First-principles data

Task: estimate the r²SCAN result for a neutral fluorine monovacancy in CaH2F4 (space group Fddd, No. 70) (28-atom cell, from the pure elements).
Answer: energy of formation 6.53 eV

Q: What does vdW-DF-cx give for a neutral potassium monovacancy (10-fold site) in K2As3 (space group Fmmm, No. 69) (30-atom cell, K-rich) (remark: doubtful: it includes the strain energy of another functional's geometry)?
A: The energy of formation is 2.28 eV.

Q: What does PBEsol give for a neutral interstitial hydrogen atom in ordered Mg0.75Cd0.125Zn0.125O (space group Cmmm, No. 65) (32-atom cell, from the pure elements)?
A: The energy of formation is 2.39 eV.

Q: What does PET-MAD-S 1.6 (machine-learned potential) give for a neutral Nb-on-Ga antisite in Nb6AlGa (space group Pm-3) (32-atom cell, from the pure elements)?
A: The energy of formation is 1.18 eV.